formula	space group	functional	calculated max. energy gap near EF [eV]	calculated E_gap (HOMO-LUMO) [eV]
monoclinic Sn2AsPCl2	Pm	r²SCAN+rVV10	1.811	1.811